Sn7Sb [I-42m] | DFT-LDA | volume 26.3 Å³ per atom